Relaxed structures from a DFT study of these cases, among others:
- the reaction OH(surface) + HCl(g) → Cl(surface) + H2O(g) on hydroxylated wurtzite ZnO(0001), with 5.6 bridging OH per nm², after replacing 0.9 OH per nm² by Cl
- the reaction OH(surface) + 1/2 Cl2(g) → Cl(surface) + 1/2 O2(g) + 1/2 H2(g) on hydroxylated wurtzite ZnO(0001), with 5.6 bridging OH per nm², after replacing 0.9 OH per nm² by Cl
- the reaction OH(surface) + HCl(g) → Cl(surface) + H2O(g) on hydroxylated wurtzite ZnO(0001), with 5.6 bridging OH per nm², after replacing 1.8 OH per nm² by Cl
- the reaction OH(surface) + 1/2 Cl2(g) → Cl(surface) + 1/2 O2(g) + 1/2 H2(g) on hydroxylated wurtzite ZnO(0001), with 5.6 bridging OH per nm², after replacing 1.8 OH per nm² by Cl
- the removal of one surface atom as ZnCl2(g) on hydroxylated wurtzite ZnO(0001), with 5.6 bridging OH per nm², after replacing 1.8 OH per nm² by Cl
- the reaction OH(surface) + HCl(g) → Cl(surface) + H2O(g) on hydroxylated wurtzite ZnO(0001), with 5.6 bridging OH per nm², after replacing 3.7 OH per nm² by Cl
- the reaction OH(surface) + 1/2 Cl2(g) → Cl(surface) + 1/2 O2(g) + 1/2 H2(g) on hydroxylated wurtzite ZnO(0001), with 5.6 bridging OH per nm², after replacing 3.7 OH per nm² by Cl
- the removal of one surface atom as ZnCl2(g) on hydroxylated wurtzite ZnO(0001), with 5.6 bridging OH per nm², after replacing 3.7 OH per nm² by Cl

They can include metastable forms and reference structures, such as a clean host or a free molecule. Learned potentials proposed many of the starting structures, and made any amorphous part.

The surface at one coverage (ClH11O53Zn48), relaxed in r2SCAN+rVV10 with the first 54 atoms held:
113
Lattice="11.174 0 0 -5.587 9.677 0 0 0 31" pbc="T T F"
H 0.863 1.576 2
H 6.45 1.576 2
H 0.863 4.802 2
H 6.45 4.801 2
H 0.863 8.027 2
H 6.45 8.027 2
O 0.86 1.577 2.964
O 6.447 1.577 2.964
O 3.672 3.197 2.997
O 9.259 3.197 2.997
O 0.86 4.803 2.964
O 6.447 4.803 2.964
O -1.915 6.423 2.997
O 3.672 6.423 2.997
O 0.86 8.028 2.964
O 6.447 8.029 2.964
O -1.915 9.648 2.997
O 3.672 9.649 2.997
Zn 4.475 1.585 3.592
Zn 10.062 1.585 3.592
Zn 1.898 3.19 3.626
Zn 7.486 3.19 3.626
Zn -1.112 4.81 3.592
Zn 4.475 4.81 3.592
Zn -3.689 6.416 3.626
Zn 1.899 6.416 3.626
Zn -1.112 8.036 3.592
Zn 4.475 8.036 3.592
Zn -3.689 9.642 3.626
Zn 1.898 9.642 3.626
O 4.606 1.587 5.586
O 10.193 1.587 5.586
O 1.751 3.179 5.559
O 7.339 3.179 5.559
O -0.981 4.812 5.586
O 4.606 4.812 5.586
O 1.752 6.405 5.559
O 7.339 6.405 5.559
O -0.981 8.038 5.586
O 4.606 8.038 5.586
O -3.836 9.63 5.559
O 1.751 9.63 5.559
Zn 3.638 3.2 6.166
Zn 9.225 3.2 6.166
Zn -1.949 6.425 6.166
Zn 3.638 6.425 6.166
Zn -1.949 9.651 6.166
Zn 3.638 9.651 6.166
Zn 0.864 1.565 6.272
Zn 6.451 1.565 6.272
Zn 0.864 4.791 6.272
Zn 6.451 4.79 6.272
Zn 0.864 8.016 6.272
Zn 6.451 8.016 6.272
O 3.643 3.213 8.133
O 9.204 3.169 8.114
O -1.99 6.377 8.141
O 3.59 6.461 8.15
O 3.582 9.656 8.124
O 0.916 1.583 8.238
O 6.453 1.569 8.195
O 0.865 4.808 8.229
O 6.469 4.794 8.221
O 0.84 7.982 8.204
O -1.997 9.657 8.151
O 6.465 8.032 8.271
Zn 10.162 1.574 8.706
Zn 4.563 4.847 8.707
Zn -1.054 8.017 8.702
Zn 4.577 1.587 8.757
Zn -1.037 4.761 8.771
Zn 4.54 8.074 8.751
Zn 1.828 3.227 8.889
Zn 7.393 3.155 8.895
Zn 7.381 6.387 8.919
Zn 1.735 9.615 8.863
Zn 1.769 6.413 8.957
Zn -3.791 9.651 8.961
O 10.245 1.502 10.63
O 4.572 4.962 10.65
O -1.167 7.987 10.629
O 4.596 1.606 10.689
O -1.09 4.658 10.707
O 4.52 8.189 10.719
O 7.412 3.141 10.83
O 1.649 9.519 10.789
O 1.933 3.292 10.87
O 1.777 6.407 10.952
O 7.366 6.358 10.953
O -3.805 9.665 11.059
Zn 9.084 0.085 11.309
Zn 3.831 3.268 11.324
Zn -1.873 6.322 11.33
Zn 3.672 6.531 11.332
Zn 0.843 1.735 11.379
Zn 6.365 4.679 11.422
Zn 6.348 7.987 11.397
Zn -1.824 9.669 11.356
Zn 9.284 3 11.517
Zn 0.693 4.789 11.588
Zn 0.612 7.993 11.552
Zn 6.421 1.527 11.711
O 8.382 1.433 12.71
O -0.029 3.088 12.711
O 5.385 3.327 12.691
O -0.308 6.376 12.699
O -0.285 9.599 12.728
Cl 5.166 6.882 13.295
H 5.265 3.581 13.61
H 8.521 1.319 13.654
H -0.025 3.011 13.669
H -0.42 6.397 13.653
H -0.411 9.556 13.679

The surface at one coverage (Cl2H10O52Zn48), relaxed in r2SCAN+rVV10 with the first 54 atoms held:
112
Lattice="11.174 0 0 -5.587 9.677 0 0 0 31" pbc="T T F"
H 0.863 1.576 2
H 6.45 1.576 2
H 0.863 4.802 2
H 6.45 4.801 2
H 0.863 8.027 2
H 6.45 8.027 2
O 0.86 1.577 2.964
O 6.447 1.577 2.964
O 3.672 3.197 2.997
O 9.259 3.197 2.997
O 0.86 4.803 2.964
O 6.447 4.803 2.964
O -1.915 6.423 2.997
O 3.672 6.423 2.997
O 0.86 8.028 2.964
O 6.447 8.029 2.964
O -1.915 9.648 2.997
O 3.672 9.649 2.997
Zn 4.475 1.585 3.592
Zn 10.062 1.585 3.592
Zn 1.898 3.19 3.626
Zn 7.486 3.19 3.626
Zn -1.112 4.81 3.592
Zn 4.475 4.81 3.592
Zn -3.689 6.416 3.626
Zn 1.899 6.416 3.626
Zn -1.112 8.036 3.592
Zn 4.475 8.036 3.592
Zn -3.689 9.642 3.626
Zn 1.898 9.642 3.626
O 4.606 1.587 5.586
O 10.193 1.587 5.586
O 1.751 3.179 5.559
O 7.339 3.179 5.559
O -0.981 4.812 5.586
O 4.606 4.812 5.586
O 1.752 6.405 5.559
O 7.339 6.405 5.559
O -0.981 8.038 5.586
O 4.606 8.038 5.586
O -3.836 9.63 5.559
O 1.751 9.63 5.559
Zn 3.638 3.2 6.166
Zn 9.225 3.2 6.166
Zn -1.949 6.425 6.166
Zn 3.638 6.425 6.166
Zn -1.949 9.651 6.166
Zn 3.638 9.651 6.166
Zn 0.864 1.565 6.272
Zn 6.451 1.565 6.272
Zn 0.864 4.791 6.272
Zn 6.451 4.79 6.272
Zn 0.864 8.016 6.272
Zn 6.451 8.016 6.272
O 3.596 3.191 8.149
O 9.178 3.172 8.129
O -1.992 6.368 8.147
O 3.608 6.473 8.15
O -1.947 9.622 8.13
O 3.617 9.669 8.124
O 0.922 1.57 8.235
O 6.441 1.591 8.189
O 6.433 4.833 8.204
O 0.871 8.019 8.213
O 6.445 8.011 8.234
O 0.88 4.801 8.269
Zn 10.175 1.585 8.718
Zn 4.539 4.827 8.709
Zn -1.031 7.988 8.711
Zn 4.566 1.576 8.759
Zn -1.043 4.758 8.758
Zn 4.553 8.085 8.802
Zn 7.329 3.205 8.873
Zn 1.801 6.441 8.922
Zn 7.363 6.404 8.945
Zn -3.763 9.598 8.882
Zn 1.779 9.667 8.853
Zn 1.801 3.185 8.953
O 4.443 4.869 10.636
O -1.034 7.871 10.65
O -0.887 1.623 10.651
O 4.56 1.555 10.687
O -1.053 4.623 10.727
O 7.339 0.005 10.78
O 7.258 3.28 10.8
O 4.514 8.225 10.761
O 7.382 6.389 10.936
O -3.676 9.523 10.857
O 1.799 3.193 11.038
O 1.802 6.487 10.953
Zn 9.109 3.046 11.324
Zn -1.901 6.285 11.337
Zn -1.776 9.565 11.333
Zn 9.19 0.166 11.421
Zn 0.895 1.451 11.398
Zn 3.77 3.187 11.358
Zn 0.777 4.857 11.406
Zn 3.733 6.527 11.359
Zn 0.754 8.135 11.438
Zn 6.222 4.816 11.561
Zn 6.328 8.002 11.582
Zn 6.389 1.614 11.715
O 8.405 1.641 12.676
O 5.317 3.232 12.718
O 5.314 6.466 12.69
O -0.209 9.518 12.681
Cl 0.273 0.195 13.336
Cl -0.382 5.994 13.268
H 8.687 1.629 13.595
H 5.233 6.57 13.642
H -0.332 9.308 13.611
H 5.198 3.283 13.67

The surface at one coverage (Cl4H8O50Zn48), relaxed in r2SCAN+rVV10 with the first 54 atoms held:
110
Lattice="11.174 0 0 -5.587 9.677 0 0 0 31" pbc="T T F"
H 0.863 1.576 2
H 6.45 1.576 2
H 0.863 4.802 2
H 6.45 4.801 2
H 0.863 8.027 2
H 6.45 8.027 2
O 0.86 1.577 2.964
O 6.447 1.577 2.964
O 3.672 3.197 2.997
O 9.259 3.197 2.997
O 0.86 4.803 2.964
O 6.447 4.803 2.964
O -1.915 6.423 2.997
O 3.672 6.423 2.997
O 0.86 8.028 2.964
O 6.447 8.029 2.964
O -1.915 9.648 2.997
O 3.672 9.649 2.997
Zn 4.475 1.585 3.592
Zn 10.062 1.585 3.592
Zn 1.898 3.19 3.626
Zn 7.486 3.19 3.626
Zn -1.112 4.81 3.592
Zn 4.475 4.81 3.592
Zn -3.689 6.416 3.626
Zn 1.899 6.416 3.626
Zn -1.112 8.036 3.592
Zn 4.475 8.036 3.592
Zn -3.689 9.642 3.626
Zn 1.898 9.642 3.626
O 4.606 1.587 5.586
O 10.193 1.587 5.586
O 1.751 3.179 5.559
O 7.339 3.179 5.559
O -0.981 4.812 5.586
O 4.606 4.812 5.586
O 1.752 6.405 5.559
O 7.339 6.405 5.559
O -0.981 8.038 5.586
O 4.606 8.038 5.586
O -3.836 9.63 5.559
O 1.751 9.63 5.559
Zn 3.638 3.2 6.166
Zn 9.225 3.2 6.166
Zn -1.949 6.425 6.166
Zn 3.638 6.425 6.166
Zn -1.949 9.651 6.166
Zn 3.638 9.651 6.166
Zn 0.864 1.565 6.272
Zn 6.451 1.565 6.272
Zn 0.864 4.791 6.272
Zn 6.451 4.79 6.272
Zn 0.864 8.016 6.272
Zn 6.451 8.016 6.272
O 3.617 3.178 8.13
O 9.212 3.231 8.137
O -1.962 6.38 8.137
O 3.617 6.433 8.13
O 0.867 1.539 8.238
O 6.433 1.584 8.218
O 0.936 4.8 8.229
O 6.423 4.801 8.188
O 6.433 8.017 8.218
O 0.867 8.061 8.238
O -1.979 9.613 8.154
O 3.608 9.675 8.154
Zn 4.537 1.572 8.773
Zn 10.136 1.617 8.752
Zn -0.96 4.805 8.758
Zn 4.541 4.805 8.771
Zn -1.038 7.994 8.751
Zn 4.537 8.039 8.773
Zn 7.375 0.008 8.909
Zn 1.816 3.149 8.898
Zn 7.36 3.214 8.853
Zn 7.36 6.387 8.853
Zn 1.815 6.451 8.898
Zn -3.799 9.593 8.908
O 4.473 1.512 10.715
O 10.113 1.73 10.717
O -0.783 4.803 10.719
O 4.499 4.802 10.684
O -1.061 7.877 10.716
O 4.474 8.094 10.716
O 7.364 3.244 10.79
O 7.364 6.361 10.79
O 7.37 0.104 10.925
O 1.807 3.035 10.88
O 1.808 6.569 10.881
O -3.803 9.501 10.924
Zn 9.214 3.345 11.343
Zn -1.96 6.263 11.341
Zn 9.281 0.067 11.359
Zn 0.776 1.463 11.397
Zn 1.036 4.802 11.418
Zn 0.776 8.141 11.396
Zn -1.892 9.54 11.36
Zn 6.299 1.712 11.482
Zn 3.713 3.207 11.52
Zn 3.714 6.399 11.519
Zn 6.299 7.894 11.482
Zn 6.306 4.803 11.643
O 5.438 3.131 12.69
O 5.438 6.472 12.689
Cl 10.827 0.327 13.232
Cl -2.407 4.802 13.229
Cl -0.351 9.276 13.233
Cl 2.422 4.8 13.299
H 5.389 3.058 13.647
H 5.389 6.543 13.647

The surface at one coverage (Cl6H6O48Zn48), relaxed in r2SCAN+rVV10 with the first 54 atoms held:
108
Lattice="11.174 0 0 -5.587 9.677 0 0 0 31" pbc="T T F"
H 0.863 1.576 2
H 6.45 1.576 2
H 0.863 4.802 2
H 6.45 4.801 2
H 0.863 8.027 2
H 6.45 8.027 2
O 0.86 1.577 2.964
O 6.447 1.577 2.964
O 3.672 3.197 2.997
O 9.259 3.197 2.997
O 0.86 4.803 2.964
O 6.447 4.803 2.964
O -1.915 6.423 2.997
O 3.672 6.423 2.997
O 0.86 8.028 2.964
O 6.447 8.029 2.964
O -1.915 9.648 2.997
O 3.672 9.649 2.997
Zn 4.475 1.585 3.592
Zn 10.062 1.585 3.592
Zn 1.898 3.19 3.626
Zn 7.486 3.19 3.626
Zn -1.112 4.81 3.592
Zn 4.475 4.81 3.592
Zn -3.689 6.416 3.626
Zn 1.899 6.416 3.626
Zn -1.112 8.036 3.592
Zn 4.475 8.036 3.592
Zn -3.689 9.642 3.626
Zn 1.898 9.642 3.626
O 4.606 1.587 5.586
O 10.193 1.587 5.586
O 1.751 3.179 5.559
O 7.339 3.179 5.559
O -0.981 4.812 5.586
O 4.606 4.812 5.586
O 1.752 6.405 5.559
O 7.339 6.405 5.559
O -0.981 8.038 5.586
O 4.606 8.038 5.586
O -3.836 9.63 5.559
O 1.751 9.63 5.559
Zn 3.638 3.2 6.166
Zn 9.225 3.2 6.166
Zn -1.949 6.425 6.166
Zn 3.638 6.425 6.166
Zn -1.949 9.651 6.166
Zn 3.638 9.651 6.166
Zn 0.864 1.565 6.272
Zn 6.451 1.565 6.272
Zn 0.864 4.791 6.272
Zn 6.451 4.79 6.272
Zn 0.864 8.016 6.272
Zn 6.451 8.016 6.272
O 9.191 0.018 8.131
O 3.695 3.192 8.132
O 9.21 3.193 8.132
O -1.983 6.368 8.13
O 0.883 1.56 8.23
O 6.448 1.586 8.199
O 0.884 4.816 8.229
O 6.448 4.789 8.2
O 3.604 6.436 8.168
O 0.851 7.991 8.23
O 6.438 8.061 8.229
O -1.983 9.626 8.168
Zn -1.057 7.983 8.739
Zn 4.529 8.079 8.739
Zn 4.581 1.555 8.797
Zn 10.152 1.611 8.797
Zn 1.849 3.188 8.774
Zn -1.021 4.775 8.796
Zn 4.58 4.829 8.797
Zn 7.348 6.407 8.832
Zn 1.762 9.646 8.833
Zn 7.384 3.188 8.895
Zn 1.793 6.413 8.948
Zn -3.795 9.639 8.948
O 4.599 1.476 10.749
O -0.95 1.652 10.747
O 1.995 3.189 10.715
O -0.948 4.731 10.746
O 4.598 4.904 10.749
O -1.127 7.846 10.687
O 4.46 8.213 10.688
O 7.373 3.19 10.83
O 7.267 6.444 10.774
O 1.679 9.612 10.774
O 1.778 6.414 11.019
O -3.809 9.642 11.019
Zn 9.142 0.118 11.361
Zn 0.885 1.699 11.407
Zn 3.827 3.19 11.353
Zn 0.886 4.681 11.408
Zn -2.031 6.263 11.36
Zn 3.724 6.518 11.415
Zn 0.71 8.045 11.41
Zn 6.297 8.011 11.41
Zn -1.863 9.541 11.415
Zn 6.442 1.591 11.603
Zn 9.22 3.192 11.618
Zn 6.442 4.789 11.6
Cl 8.442 1.329 13.228
Cl 0.51 3.191 13.245
Cl 5.229 3.188 13.218
Cl -2.729 5.046 13.226
Cl 5.177 6.969 13.252
Cl -0.413 9.085 13.253
